compound  system  theory  remark  result
amorphous InGaZnO4 (cooled at 3 K/ps)  Zn atom (bonded to 4 O; to 5 O without the defect; 2.53 Å from the defect) at an O vacancy holding two H (charge +2; as one H on metal and a hydroxyl; the missing O was bonded to 1 In, 1 Ga and 1 Zn; nearest metals In at 2.0 Å, Ga at 2.0 Å, Zn at 2.5 Å, Zn at 2.9 Å and Ga at 2.9 Å)  r2SCAN  such values missed their lab check; a learned potential made the glass  ⁶⁷Zn quadrupolar coupling constant C_Q 16.9 MHz; quadrupolar asymmetry 0.52
a-InGaZnO (In:Ga:Zn = 3:1:2)  Zn atom (bonded to 4 O; 3.58 Å from the defect) at interstitial H (charge -1; as a hydroxyl; nearest metals Ga at 2.3 Å, In at 2.7 Å, In at 2.7 Å, Zn at 3.1 Å and In at 3.2 Å)  r2SCAN  such values missed their lab check; a learned potential made the glass; metals trap two of the electrons, and in HSE06 such forms are almost never as stable as charge +1; includes a lasting rearrangement of the glass  ⁶⁷Zn quadrupolar coupling constant C_Q -29.9 MHz; quadrupolar asymmetry 0.34
amorphous In-Zn oxide (In:Zn = 1:3)  Zn atom (bonded to 5 O; 3.44 Å from the defect) at an O vacancy holding one H (charge +1; as H on metal; the missing O was bonded to 1 In and 3 Zn; nearest metals In at 1.9 Å, Zn at 2.0 Å, Zn at 2.0 Å, Zn at 2.3 Å and Zn at 3.4 Å)  r2SCAN  such values missed their lab check; a learned potential made the glass; includes a lasting rearrangement of the glass  ⁶⁷Zn quadrupolar coupling constant C_Q -14.3 MHz; quadrupolar asymmetry 0.64
a-InGaZnO (In:Ga:Zn = 3:1:1)  Zn atom (bonded to 4 O; to 5 O without the defect; 2.11 Å from the defect) at an O vacancy (charge 0; the missing O was bonded to 2 In and 2 Zn; nearest metals In at 1.7 Å, Zn at 2.1 Å, In at 2.2 Å, Zn at 2.6 Å and Ga at 3.2 Å)  HSE06 on r2SCAN geometries  such values missed their lab check; a learned potential made the glass  ⁶⁷Zn quadrupolar coupling constant C_Q 35.0 MHz
a-InGaZnO (In:Ga:Zn = 1:1:4)  Zn atom (bonded to 4 O; 3.63 Å from the defect) at an O vacancy holding one H (charge -1; as H on metal; the missing O was bonded to 4 Zn; nearest metals Zn at 1.1 Å, Zn at 1.6 Å, Zn at 2.2 Å, Zn at 3.2 Å and Zn at 3.3 Å)  r2SCAN  such values missed their lab check; a learned potential made the glass; metals trap two of the electrons, and in HSE06 such forms are almost never as stable as charge +1; includes a lasting rearrangement of the glass  ⁶⁷Zn quadrupolar coupling constant C_Q -20.5 MHz; quadrupolar asymmetry 0.61
a-InGaZnO (In:Ga:Zn = 1:4:1)  Zn atom (bonded to 4 O; 3.99 Å from the defect) at interstitial H (charge -1; as a hydroxyl; nearest metals Ga at 2.4 Å, Zn at 2.6 Å, In at 2.8 Å, In at 2.9 Å and Ga at 3.2 Å)  r2SCAN  such values missed their lab check; a learned potential made the glass; metals trap two of the electrons, and in HSE06 such forms are almost never as stable as charge +1  ⁶⁷Zn quadrupolar coupling constant C_Q 33.3 MHz; quadrupolar asymmetry 0.76
amorphous Ga-Zn mixed oxide with a molar Ga-to-Zn ratio of 1:2  Zn atom (bonded to 4 O; 3.79 Å from the defect) at an O vacancy (charge 0; the missing O was bonded to 1 Ga and 2 Zn; nearest metals Ga at 1.5 Å, Zn at 1.6 Å, Zn at 2.0 Å, Ga at 3.1 Å and Zn at 3.6 Å)  LAK on r2SCAN geometries  such values missed their lab check; a learned potential made the glass  ⁶⁷Zn quadrupolar coupling constant C_Q 3.3 MHz
amorphous In-Zn oxide (In:Zn = 1:1)  Zn atom (bonded to 4 O; 3.26 Å from the defect) at an O vacancy (charge +2; the missing O was bonded to 1 In and 3 Zn; nearest metals Zn at 1.9 Å, In at 2.1 Å, Zn at 2.2 Å, Zn at 3.1 Å and Zn at 3.2 Å)  LAK on r2SCAN geometries  such values missed their lab check; a learned potential made the glass  ⁶⁷Zn quadrupolar coupling constant C_Q -22.3 MHz
a-InGaZnO (In:Ga:Zn = 4:1:1)  Zn atom (neighbours O at 1.98, 1.99 and 2.01 Å; H at 1.61 Å; nearest metal In at 2.77 Å; 1.61 Å from the defect) at interstitial H (charge -1; as H on metal; nearest metals Zn at 1.6 Å, In at 1.8 Å, In at 3.0 Å, Ga at 3.2 Å and In at 3.2 Å)  r2SCAN  such values missed their lab check; a learned potential made the glass; usually not the lowest form at this charge  ⁶⁷Zn quadrupolar coupling constant C_Q 19.7 MHz; quadrupolar asymmetry 0.34
amorphous In-Zn mixed oxide with a molar In-to-Zn ratio of 5:1  Zn atom (bonded to 4 O at 1.92 to 2.00 Å), undefected host, quenched structure no. 2  HSE06 on r2SCAN geometries  such values missed their lab check; a learned potential made the glass  ⁶⁷Zn quadrupolar coupling constant C_Q -22.0 MHz
a-InGaZnO (In:Ga:Zn = 5:1:3)  Zn atom (bonded to 4 O; 3.24 Å from the defect) at an O vacancy holding two H (charge 0; as two H on metals; the missing O was bonded to 2 In and 1 Zn; nearest metals In at 2.1 Å, In at 2.1 Å, Zn at 2.2 Å, In at 3.2 Å and Zn at 3.2 Å)  LAK on r2SCAN geometries  such values missed their lab check; a learned potential made the glass  ⁶⁷Zn quadrupolar coupling constant C_Q -20.0 MHz
amorphous Ga-Zn oxide (Ga:Zn = 1:5)  Zn atom (bonded to 4 O; 2.73 Å from the defect) at an O vacancy holding one H (charge -1; as H on metal; the missing O was bonded to 1 Ga and 2 Zn; nearest metals Zn at 1.8 Å, Zn at 2.1 Å, Zn at 2.7 Å, Zn at 2.7 Å and Ga at 2.9 Å)  HSE06 on r2SCAN geometries  such values missed their lab check; a learned potential made the glass; metals trap two of the electrons, and in HSE06 such forms are almost never as stable as charge +1  ⁶⁷Zn quadrupolar coupling constant C_Q 22.5 MHz
a-InGaZnO (In:Ga:Zn = 1:1:2)  Zn atom (bonded to 4 O at 1.95 to 1.99 Å), undefected host, quenched structure no. 2  LAK on r2SCAN geometries  such values missed their lab check; a learned potential made the glass  ⁶⁷Zn quadrupolar coupling constant C_Q -13.5 MHz
a-InGaZnO (In:Ga:Zn = 1:3:6)  Zn atom (bonded to 4 O; 2.72 Å from the defect) at an O vacancy (charge +2; the missing O was bonded to 1 Ga and 3 Zn; nearest metals Zn at 2.2 Å, Ga at 2.5 Å, Zn at 2.6 Å, Zn at 2.7 Å and Zn at 3.4 Å)  r2SCAN  such values missed their lab check; a learned potential made the glass; the sign means little, as η is near 1  ⁶⁷Zn quadrupolar coupling constant C_Q 16.0 MHz; quadrupolar asymmetry 0.90
amorphous Ga-Zn mixed oxide with a molar Ga-to-Zn ratio of 1:1  Zn atom (bonded to 4 O; 3.96 Å from the defect) at interstitial H (charge -1; as a hydroxyl; nearest metals Zn at 2.3 Å, Ga at 2.3 Å, Ga at 2.5 Å, Ga at 3.2 Å and Zn at 3.3 Å)  r2SCAN  such values missed their lab check; a learned potential made the glass; it may ionize in a larger cell; metals trap two of the electrons, and in HSE06 such forms are almost never as stable as charge +1; includes a lasting rearrangement of the glass  ⁶⁷Zn quadrupolar coupling constant C_Q 33.9 MHz; quadrupolar asymmetry 0.51
amorphous Ga-Zn mixed oxide with a molar Ga-to-Zn ratio of 2:1  Zn atom (bonded to 5 O at 1.93 to 2.15 Å), undefected host, quenched structure no. 2  r2SCAN with semicore states  such values missed their lab check; a learned potential made the glass  ⁶⁷Zn quadrupolar coupling constant C_Q 26.9 MHz
a-InGaZnO (In:Ga:Zn = 2:1:3)  Zn atom (bonded to 4 O; 3.35 Å from the defect) at interstitial H (charge -1; as H on metal; nearest metals Zn at 1.6 Å, Zn at 1.7 Å, In at 2.9 Å, In at 3.1 Å and Zn at 3.3 Å)  r2SCAN  such values missed their lab check; a learned potential made the glass; usually not the lowest form at this charge  ⁶⁷Zn quadrupolar coupling constant C_Q 35.2 MHz; quadrupolar asymmetry 0.36
amorphous In-Ga-Zn oxide (In:Ga:Zn = 3:2:1)  Zn atom (bonded to 4 O; to 5 O without the defect; 2.89 Å from the defect) at an O vacancy (charge 0; the missing O was bonded to 2 In and 1 Zn; nearest metals In at 1.6 Å, In at 2.3 Å, Ga at 2.8 Å, Zn at 2.9 Å and Ga at 3.4 Å)  HSE06 on r2SCAN geometries  such values missed their lab check; a learned potential made the glass  ⁶⁷Zn quadrupolar coupling constant C_Q 43.7 MHz
a-InGaZnO (In:Ga:Zn = 4:2:3)  Zn atom (bonded to 4 O; 3.99 Å from the defect) at interstitial H (charge +1; as a hydroxyl; nearest metals Zn at 2.2 Å, Zn at 2.6 Å, In at 2.6 Å, In at 2.7 Å and In at 2.8 Å)  r2SCAN  such values missed their lab check; a learned potential made the glass  ⁶⁷Zn quadrupolar coupling constant C_Q -18.0 MHz; quadrupolar asymmetry 0.89
amorphous In-Ga-Zn oxide (In:Ga:Zn = 2:1:1)  Zn atom (bonded to 4 O; 3.65 Å from the defect) at an O vacancy holding two H (charge 0; as two H on metals; the missing O was bonded to 1 In, 1 Ga and 1 Zn; nearest metals Zn at 1.5 Å, Ga at 2.0 Å, In at 2.2 Å, Ga at 2.8 Å and Zn at 3.7 Å)  HSE06 on r2SCAN geometries  such values missed their lab check; a learned potential made the glass  ⁶⁷Zn quadrupolar coupling constant C_Q -39.3 MHz
amorphous In-Ga-Zn oxide (In:Ga:Zn = 1:2:1)  Zn atom (bonded to 4 O at 1.94 to 2.06 Å), defect-free, quenched sample 2  HSE06 on r2SCAN geometries  such values missed their lab check; a learned potential made the glass  ⁶⁷Zn quadrupolar coupling constant C_Q -19.1 MHz
amorphous Ga-Zn mixed oxide with a molar Ga-to-Zn ratio of 5:1  Zn atom (bonded to 4 O; to 5 O without the defect; 3.80 Å from the defect) at an O vacancy (charge 0; the missing O was bonded to 3 Ga; nearest metals Ga at 1.6 Å, Ga at 1.6 Å, Ga at 2.3 Å, Ga at 3.3 Å and Ga at 3.7 Å)  LAK on r2SCAN geometries  such values missed their lab check; a learned potential made the glass; the sign means little, as η is near 1  ⁶⁷Zn quadrupolar coupling constant C_Q 28.2 MHz
amorphous In-Ga-Zn oxide (In:Ga:Zn = 2:1:2)  Zn atom (bonded to 4 O at 1.94 to 2.01 Å), defect-free, quenched sample 3  HSE06 on r2SCAN geometries  such values missed their lab check; a learned potential made the glass; the sign means little, as η is near 1  ⁶⁷Zn quadrupolar coupling constant C_Q -9.3 MHz